Simulation summary

When Sc₂SSe₂ (Immm) is calculated with DFT (PBEsol), the atomic volume is 22 Å³/atom.
When Sc3As2S (Immm) (at 20 GPa) is calculated with DFT (r2SCAN), the lowest zone-center optical phonon frequency (negative if imaginary) is 121.0 1/cm.
We ran mBEEF on HfZrRuN₃ (P3m1) and found that its formation enthalpy is -1.1 eV atom⁻¹.
When InAt₃ (C2/m) is calculated with HSE06+D3(BJ), the atomic volume is 40 Å³/atom.